Computed values

gaseous AlMe3(py), name: trimethyl(pyridine)aluminium
functional: G0W0@ωB97X-D3(BJ)//ωB97X-D3(BJ)
remark: not checked against measurements
binding energy of occupied level 8, counted from the highest, with levels of like energy grouped: 14.0 eV
binding energy of occupied level 9, counted from the highest, with levels of like energy grouped: 14.8 eV
binding energy of occupied level 10, counted from the highest, with levels of like energy grouped: 15.7 eV
binding energy of occupied level 11, counted from the highest, with levels of like energy grouped: 17.1 eV
binding energy of occupied level 12, counted from the highest, with levels of like energy grouped: 17.2 eV
binding energy of occupied level 13, counted from the highest, with levels of like energy grouped: 18.8 eV

bare Ga2O3(010) in its β phase, ordered monolayer of the thiol C12H26S (R-SH → RS* + H*, R = dodecyl, H* on a surface anion)
functional: r2SCAN+rVV10 on rev-vdW-DF2 geometries
remark: not checked against measurements; the uncoated surface has a lower, rebuilt form; a small difference, which magnifies errors
incremental reaction energy per added molecule (1.46 → 2.91 nm⁻², negative if exothermic): -2.9 eV

bare Si0.5Ge0.5(100), with buckled dimers (p(2×2)), one impact of a neutral 50 eV Ar atom, incident along the normal, aimed at a point 0.1 Å from the highest Si atom, on a line that passes 0.10 Å from Si 0.9 Å below the top and 1.97 Å from Ge 3.1 Å below the top, slab at 0 K, depths below the host's highest atom, negative above it
functional: r2SCAN molecular dynamics
remark: one trajectory, not a mean
substrate kinetic energy Ek at 330.9 fs: 10.19 eV
substrate kinetic energy Ek at 582.9 fs: 6.11 eV

amorphous indium gallium oxide with an atomic In:Ga ratio of 1:1, O atom (neighbours Ga at 1.83 Å (which has 4 O), Ga at 1.92 Å (4 O), Ga at 1.96 Å (3 O); 3.3 Å from the defect) at an O vacancy (charge 0; the missing O was bonded to 3 In and 1 Ga; nearest metals Ga at 1.6 Å, In at 2.1 Å, In at 2.6 Å, In at 2.6 Å and Ga at 3.6 Å), 1 eV broadening, energy scale calibrated to ZnO's measured peak
functional: LAK with a full core hole on r2SCAN geometries
remark: not checked against measurements; a learned potential made the glass
σ_peak (O K-edge absorption, 1st of 2 peaks): 1.23 Mb
O K-edge XAS peak cross-section (peak 2 of 2): 0.95 Mb

individual tantalum atom adsorbed on the (111) surface of aluminum under an equibiaxial compressive strain of 1.5%
functional: transition-state theory on r2SCAN+rVV10
remark: not checked against measurements; the prefactor is assumed, and may be tenfold off; only a scale, as the barrier is under 3 kT
per-path rate constant for hopping in the lowest-barrier direction at 400 °C: 1.1e+12 s⁻¹

zinc on the hafnium site near the interface of a-HfO2 on a-InGaZn4O7, 1.0 Å into the amorphous HfO2 from interface 2, at a site bonded to 7 O
functional: HSE06
remark: one site in one model; involves a charge at which the stack's own anions bond to each other; not converged with the cell's size; this method missed its lab check; includes rebonding
total mass-weighted displacement, 0/-2: 21.1 amu^½ Å

AlN, Ni_Al defect, charge 0, spin 3/2, about C3v symmetry, nucleus: Al with 4 N at 1.89 to 1.90 Å, 3.07 Å from the atom with the most spin, mean of 3 alike
functional: DD-PBE0 on HSE06 geometries
remark: the isotropic part lacks core polarization
²⁷Al isotropic hyperfine coupling constant: 0.50 MHz
axial part b of the aluminum-27 hyperfine interaction (A∥ = A_iso + 2b): 0.63 MHz

Co(iPr-AMD)2/SiCl4/H2 thermal ALD of CoSi2 on Si-terminated CoSi2(111), doses: 10 Pa for 2 s then 100 Pa for 10 s then 100 Pa for 10 s, with 5 s purges, iPr-amd: N,N'-diisopropylacetamidinate
functional: a mean-field microkinetic model on optB88-vdW//rev-vdW-DF2 (worse than guessing on published processes)
remark: this model missed its lab check; growth from the precursor alone may be false; the precursor already loosens a ligand as it lands; the model has no sink for the precursor's carbon, so any that stays limits growth; saturation is unsure, as dense layers rebuild the surface; no growth of CoSi2, with solid C favoured; that may be false, as this functional puts deposition too far uphill
net areal density of Co atoms added per cycle at 100 °C: 0.00 atoms/nm²

wurtzite ZnO (P63mc), N on O's site next to interstitial Li, charge 0, Cs symmetry, local vibrational mode: the highest of 6, shared by the defect's Li and N
functional: r2SCAN
mode kinetic energy fraction on the defect N: 0.61
mode kinetic energy fraction on the defect Li: 0.28
fractional contribution to the mode kinetic energy from a Zn neighbour 1.94 Å away from the N of the defect: 0.02
angle between the c axis and the displacement of the defect N atom: 74 deg

elementary step NH3(ad) → NH2(ad) + H(ad) on acac-modified Ir(211) (ligand density 1.6 nm⁻²), 1.82 nm² cell, acac: acetylacetonate
functional: RPBE//rev-vdW-DF2
remark: the layer has a lower arrangement that the search missed; counts from the reactant's rearranged layer; the search may have missed a lower arrangement of the layer
ETS − E(separately adsorbed products): 1.58 eV

amorphous phase of In-Ga-Zn-O with 1:3:6 cation stoichiometry, O atom (bonded to 2 Ga and 1 Zn at 1.79 to 1.95 Å), defect-free, quenched sample 8
functional: HSE06 on r2SCAN geometries
remark: such values missed their lab check; a learned potential made the glass
¹⁷O QCC (C_Q): 4.18 MHz

reaction chd* → cyclo[CH2CHCHCHCHCH]* + H* on Ru(0001) precovered with 1.3 cod per nm², 1.59 nm² cell, chd: 1,3-cyclohexadiene, cod: 1,5-cyclooctadiene
functional: r2SCAN+rVV10//rev-vdW-DF2
remark: the same calculation in rev-vdW-DF2 missed its lab check on clean surfaces' barriers; an adsorbed state may be short-lived; the top lies below the separated reactants or products
Ea from the adsorbed reactant: -0.02 eV

β-Si3N4(0001) functionalized with NH2 at 6.0/nm² and NH at 6.0/nm², band of the antisymmetric Si-N stretch of NH2 bonded to two Si (one mode per cell) at the reacting site before the step N-MoCl4* + NH3 → N-MoCl3(NH2)* + HCl (earlier: MoCl5 binds at N-H and loses Cl as HCl; one surface proton had also moved), 1.5 nm² cell
functional: r2SCAN+rVV10
remark: such values missed their lab check in r2SCAN+rVV10; less sure, as it couples to atoms that were held
harmonic frequency ω: 713 1/cm
harmonic vibrational frequency upon H-to-D isotopic substitution: 664 1/cm

amorphous ZrSiO4, reaction Si-O + NH3 → Si-NH2 + H-O of one molecule with one Si-O bond, at one 1.64 Å bond picked as typical, with the attacked Si bonded to 4 O, and the leaving O to 2 Si at an angle of 120° to the bond
functional: PBE0-D3(BJ) on r2SCAN+rVV10 geometries
remark: barely checked against measurements; a learned potential made the glass; other bonds change too; probably about 0.2 eV too low, to judge by coupled cluster on molecules; the search is unsure in glasses with a metal; the highest of 2 saddles
barrier height ΔE‡ relative to the infinitely separated molecule and glass: 2.00 eV

gaseous HfCl3(NHtBu), name: (tert-butylamido)trichlorohafnium
functional: G0W0@ωB97X-D3(BJ)//ωB97X-D3(BJ)
remark: not checked against measurements
binding energy of occupied level 13, counted from the highest, with levels of like energy grouped: 15.8 eV
binding energy of occupied level 14, counted from the highest, with levels of like energy grouped: 15.9 eV
binding energy of occupied level 15, counted from the highest, with levels of like energy grouped: 16.6 eV
binding energy of occupied level 16, counted from the highest, with levels of like energy grouped: 18.9 eV
binding energy of occupied level 17, counted from the highest, with levels of like energy grouped: 22.8 eV
binding energy of occupied level 18, counted from the highest, with levels of like energy grouped: 24.4 eV

H interstitial in 3:1:2 (In:Hf:Zn) amorphous In-Hf-Zn oxide, Fermi level at the conduction band minimum, against ½H2
functional: HISS
remark: a learned potential made the glass; not checked against measurements
formation energy standard deviation among defect sites, charge +1: 0.30 eV
RMS deviation of the formation energy from its site average (q = -1, q = -1 limited to hydride configurations): 0.41 eV